Simulation summary

OFR2 gives the neutral Vac_{Mo} defect in MoIr5Al4 (No. 123) (40-site supercell) a density of states within about 0.4 eV of the Fermi level of 0.321 states/eV per atom.
DFT-r2SCAN gives the Bi_{Ge} defect in Ni2Ge (No. 194) (1 out of 12) a density of states within about 0.4 eV of the Fermi level of 0.568 states/eV per atom.
rev-vdW-DF2 predicts that Ge2ZrSnS2Se6 (No. 1) has a volume of 24.4 Å³ per atom.
HISS gives the (010) surface of CdHg4SeTe4 (Imm2) (9.1 Å film) (remark: doubtful: it includes the strain energy of another functional's geometry) a surface energy of 0.18 J/m².
DFT-PBEsol predicts that a neutral Rh vacancy (next to 2 Cr and 10 Rh) in CrRh7 (Fm-3m) (32-atom cell) has a mean outward shift of the defect site's first shell of neighbours of -0.019 Å and a largest shift of a host atom of 0.025 Å.
DFT-r2SCAN predicts that the S_{P} defect (site 2 of 2) in In8N3P2As3 (No. 6) (1 out of 4) has a substitution energy of -1.14 eV.
rVV10 predicts that a two-dimensional crystal of Ga3SeS2 (No. 8) (1-layer) has a mean electron effective mass of 0.18 electron masses.
rev-vdW-DF2 predicts that Pd2Te3 (No. 148) has a density of states within about 0.4 eV of the Fermi level of 0.517 states/eV per atom.
mBEEF gives HfNb5Pd4Al6 (No. 38) (remark: doubtful: it includes the strain energy of another functional's geometry) an energy of mixing from Hf3Pd2Al3 and Nb3Pd2Al3 in the P-62m structure of 2.102 meV/atom.
PET-OMat-S (machine-learned potential) gives the neutral Pt_{Ga} defect in FePt2Ga (No. 139) (supercell size: 32 atoms, reference: pure elements) a formation energy of 0.35 eV.
PBEsol+DMFT predicts that Ru substituting for Be in wurtzite BeO (P63mc) (12.5% Ru) has a largest lasting moment of a d shell in the paramagnet of 0.000 μB and a largest instantaneous moment of a d shell of 0.840 μB.
DFT-HSE06 gives the (100) surface of Sc3As2Se (No. 71) (7.6 Å thin film) a calculated band gap of 0.00 eV.
BEEF-vdW gives a (100)-oriented film of SrAuBi2 (around 7 Å in thickness, indices relative to the ordered structure's axes) (remark: doubtful) a density of states within about 0.2 eV of the Fermi level of 0.612 states/eV per atom.
OFR2 predicts that the Re_{Mn} defect in BaMnRhP2 (No. 119) (1 out of 5) (remark: doubtful: it includes the strain energy of another functional's geometry) has a substitution energy of 0.28 eV.
r2SCAN+SOC gives Li substituting for Ga (9-fold site) in Nb5Ga4 (P63/mcm) (1 in 16) (remark: doubtful: it includes the strain energy of another functional's geometry) a substitution energy of 2.37 eV.
DFT-PBEsol predicts that Ru4Co9Cu (P3m1) has a density of states within about 0.4 eV of the Fermi level of 1.143 states/eV per atom, a spin polarisation near the Fermi level of -14.06 %, a shear modulus (Hill average) of 125.0 GPa, a Young's modulus (Hill average) of 323.5 GPa, an elastic constant C11 of 456.5 GPa and an elastic constant C12 of 198.2 GPa.